compound; system; method; remark; ionisation energy [eV]
bismuth telluroiodide; 2D sheet, both in-plane lattice constants changed by +0.75%; PBE; doubtful; 5.71
molybdenum disulfide; 2D sheet; HSE06@PBE; -; 6.04
BiSbS3; 2D sheet, constrained to the BiSbSe3 lattice; LDA; -; 6.36
NiIBr; sheet, +4% biaxial strain in its plane; HSEsol; doubtful; 6.47
GST124; 2D sheet, both in-plane lattice constants changed by +1%; WC; doubtful; 4.72
Hf2ZrS3Se3; 2D sheet; SCAN; -; 6.13
WSeTe; 2D sheet; PBE; -; 4.81
TiSSe; sheet; r2SCAN; -; 6.49
HfSn2S5Se; 2D sheet, both in-plane lattice constants changed by +1.2%; PBE; -; 6.20
Cd2BiI; 2D sheet; HSE06; doubtful; 4.17
MoSSe; 2D sheet, both in-plane lattice constants changed by +1.5%; PBEsol; doubtful; 5.49
ZrPtSe4; sheet; BLYP; -; 4.96
cadmium chloride; 2D sheet; HSE06; -; 9.00
Sb2SeTe2; sheet; PBEsol; doubtful; 4.96
SnPtTe4; sheet; PBE; -; 4.80
Al4Se3S; 2D sheet; HSE06@PBE; -; 6.31
MoSeTe; 2D sheet, both in-plane lattice constants changed by +4.8%; r2SCAN; doubtful; 5.55
ZrSn3S8; 2D sheet, both in-plane lattice constants changed by -1.2%; PBEsol; -; 6.48
Sn3ZnO4; sheet; PBEsol; doubtful; 5.38
BiSbTe3; 2D sheet; HSE06@PBE; -; 5.24
HfSeTe; sheet, +1.5% biaxial strain in its plane; HSE06; -; 5.00
NbReS4; 2D sheet, both in-plane lattice constants changed by +4.8%; PBE; -; 5.49
HfSeO; 2D sheet, both in-plane lattice constants changed by +2%; rVV10; doubtful; 4.06
PtSSe; 2D sheet, both in-plane lattice constants changed by +2%; LDA; -; 6.04